PbGe3Si [Imm2], under uniaxial strain of -3% in the [010] direction by r²SCAN → distance from germanium to the furthest atom in its first coordination sphere 2.674 Å, mean lateral strain ε_lat 0.777 %
Ge3Si7 [Imm2], under uniaxial strain of -0.5% in the [010] direction by HSE06 → distance from germanium to the furthest atom in its first coordination sphere 2.432 Å, mean lateral strain ε_lat 0.099 %
platinum digermanide (PtGe2) [Pnnm], under uniaxial strain of +2.4% in the [001] direction by r²SCAN → distance from germanium to the furthest atom in its first coordination sphere 2.539 Å, mean lateral strain ε_lat -0.624 %
Sr2Ru4Ge2AsP [Amm2], -1% biaxial strain in the (100) plane by r²SCAN → distance from germanium to the furthest atom in its first coordination sphere 2.433 Å, lattice strain Δd/d0 of the (100) planes 0.410 %
Sn2Si2CGe3 [Amm2], at a pressure of 2 GPa by r²SCAN → distance from germanium to the furthest atom in its first coordination sphere 2.578 Å, relative change in volume ΔV/V0 -2.452 %
scandium digermanide (ScGe2) [Cmcm] by r²SCAN → distance from germanium to the furthest atom in its first coordination sphere 3.073 Å
SrCa3Ge4 [Cm], +2% uniaxial strain along [100] by r²SCAN → distance from germanium to the furthest atom in its first coordination sphere 2.607 Å, mean lateral strain ε_lat -0.437 %
Sn2Ge2S3Se [Cm], (001)-plane biaxial strain: -2% by PBEsol (remark: doubtful) → distance from germanium to the furthest atom in its first coordination sphere 3.087 Å
CdPbGeO4 [Pmc21], +0.8% biaxial strain in the (100) plane by r²SCAN → distance from germanium to the furthest atom in its first coordination sphere 2.012 Å, lattice strain Δd/d0 of the (100) planes -0.512 %
Sr6SiGeO2 [Imm2], at a pressure of 1.5 GPa by r²SCAN → distance from germanium to the furthest atom in its first coordination sphere 3.945 Å, relative change in volume ΔV/V0 -2.755 %
ε1-copper germanide [Pmmn], (010)-plane biaxial strain: +1% by r²SCAN → distance from germanium to the furthest atom in its first coordination sphere 2.676 Å, lattice strain Δd/d0 of the (010) planes -1.212 %
SrCaIr4Ge4 [Cmmm], (001)-plane biaxial strain: +0.5% by r²SCAN → distance from germanium to the furthest atom in its first coordination sphere 2.754 Å, lattice strain Δd/d0 of the (001) planes -0.233 %
orthorhombic Cu2GeSe3 [Imm2], +1% biaxial strain in the (001) plane by r²SCAN → distance from germanium to the furthest atom in its first coordination sphere 2.511 Å, lattice strain Δd/d0 of the (001) planes -1.252 %
TiGeSi2O8 [Immm], (001)-plane biaxial strain: +0.8% by r²SCAN → distance from germanium to the furthest atom in its first coordination sphere 1.947 Å, lattice strain Δd/d0 of the (001) planes -0.185 %
Sn2HfGeN4 [Cm], under uniaxial strain of +1% in the [010] direction by r²SCAN → distance from germanium to the furthest atom in its first coordination sphere 1.899 Å, mean lateral strain ε_lat -0.154 %
HfZrTi2Ta4Ge4 [Amm2], at a pressure of 16 GPa by r²SCAN → distance from germanium to the furthest atom in its first coordination sphere 2.731 Å, relative change in volume ΔV/V0 -8.160 %
MnP-type nickel germanide by r²SCAN → distance from germanium to the furthest atom in its first coordination sphere 2.487 Å
ZnGeO3 [Amm2] by r²SCAN → distance from germanium to the furthest atom in its first coordination sphere 1.809 Å
Cs4SiGeS6 [Cm], at a pressure of 2 GPa by HSE06 → distance from germanium to the furthest atom in its first coordination sphere 2.282 Å, relative change in volume ΔV/V0 -10.31 %
Si6CSn2Ge3 [C2], -0.8% biaxial strain in the (001) plane by r²SCAN → distance from germanium to the furthest atom in its first coordination sphere 2.524 Å, lattice strain Δd/d0 of the (001) planes 0.471 %
Sn3Ge3Se2Te4 [Cm], at a pressure of 4.5 GPa by r2SCAN+rVV10 → distance from germanium to the furthest atom in its first coordination sphere 2.966 Å, relative change in volume ΔV/V0 -9.181 %
CdGeAsSb [Cc], (100)-plane biaxial strain: -1% by PBEsol → distance from germanium to the furthest atom in its first coordination sphere 2.646 Å, lattice strain Δd/d0 of the (100) planes 0.716 %
Zr2PbGeS6Se2 [Cm], at 1.5 GPa by r2SCAN+D3(BJ) → distance from germanium to the furthest atom in its first coordination sphere 2.480 Å, relative change in volume ΔV/V0 -5.039 %
SnGe5C2 [Cmm2], at a pressure of 8 GPa by PBEsol → distance from germanium to the furthest atom in its first coordination sphere 2.564 Å, relative change in volume ΔV/V0 -8.454 %